First-principles data

ScCoP (space group Pnma) | DFT (r2SCAN) (remark: metallic, and in good metals electrons carry most of the heat) | bulk over shear modulus 1.52 | longitudinal sound speed 7.31 km/s | transverse sound speed 4.33 km/s | mean sound speed 4.80 km/s | Debye temperature 597 K | minimum lattice thermal conductivity 1.6 W/(m K)
CrMo4W4 (space group Fmmm, no. 69) | DFT (r2SCAN) (remark: metallic, and in good metals electrons carry most of the heat) | bulk over shear modulus 2.09 | longitudinal sound speed 5.82 km/s | transverse sound speed 3.14 km/s | mean sound speed 3.51 km/s | Debye temperature 420 K | minimum lattice thermal conductivity 1.1 W/(m K)
InAlS3 (space group Cmc21) | r2SCAN+rVV10 | bulk over shear modulus 2.09 | longitudinal sound speed 4.28 km/s | transverse sound speed 2.31 km/s | mean sound speed 2.58 km/s | Debye temperature 273 K | minimum lattice thermal conductivity 0.63 W/(m K)
Pd5FeTe (space group P4/mmm, no. 123) | DFT (r2SCAN) (remark: metallic, and in good metals electrons carry most of the heat) | bulk over shear modulus 2.94 | longitudinal sound speed 4.55 km/s | transverse sound speed 2.20 km/s | mean sound speed 2.47 km/s | Debye temperature 288 K | minimum lattice thermal conductivity 0.76 W/(m K)